Calculated properties

| compound | symmetry | case | theory | vacuum work function [eV] |
|---|---|---|---|---|
| BaSrCuO3(010) slab | Imm2 | slab thickness = 6.0 Å | LDA | 3.4 |
| CoPtGeSi(100) slab | P2_1 | slab thickness = 9.6 Å | optB86b-vdW | 4.8 |